Computed values

Within HSE06, MgInO(BO3) [Pnma] is found to have a calculated least direct gap of 4.50 eV.

Within PET-MAD corrected by r2SCAN, by classical dynamics, CuScTi2S6 [P1] is found to have an activation energy of Cu's diffusion in the perfect crystal, in dynamics under a potential corrected by DFT of 0.16 eV, a log tracer diffusion coefficient of Cu (or its upper limit) at 600 K in the perfect crystal of -4.94 log₁₀ of cm²/s and a log10 of Cu's ionic conductivity (or its upper limit) at 600 K in the perfect crystal, in dynamics under a potential corrected by DFT of -0.53 S/cm.

The (100) surface of Ca2LaGa3HfSi2O14 [C2] (against: SiC) was studied in band alignment (HSE06, as a correction to r2SCAN), where its barrier for electrons from cubic SiC by HSE06 equals 1.90 eV, its barrier for holes from cubic SiC by HSE06 equals 1.74 eV and its limiting barrier from cubic SiC by HSE06 at the most stable face equals 1.74 eV.

Within r2SCAN, Hf2TaW2C5 [P3m1] is found to have a density of 14.26 g/cm³, an energy above competing phases of 92 meV/atom, a cohesive energy of 8.04 eV/atom and a states at Fermi level of 0.29 per eV per atom.